{"compound": "NiPd4PtTl2", "space_group": "Cmmm, No. 65", "method": "r²SCAN", "volume [Å³/atom]": 16}
{"compound": "NiRuSc2", "space_group": "Fm-3m, No. 225", "method": "PBEsol", "density of states N(E) averaged over approximately E_F ± 0.4 eV [states/eV per atom]": 0.446}
{"compound": "Cu2NiZn3 (10-10) surface", "space_group": "P-3m1, No. 164", "system": "7.1 Å film", "method": "PBEsol", "electron work function [eV]": 4.7}
{"compound": "Co4NiPt (11-20) surface", "space_group": "P6/mmm, No. 191", "system": "4.0 Å film", "method": "PBEsol", "electron work function [eV]": 5.0}